[vdW-DF-C09] PtTe (R-3m): density of states within about 0.2 eV of the Fermi level = 0.477 states/eV per atom, mean Fermi velocity = 7.675 10⁵ m/s
[DFT-LDA] MnP-type PtSi, (1 0 0) surface, 8.4 Å thin film: density of states within about 0.2 eV of the Fermi level = 0.361 states/eV per atom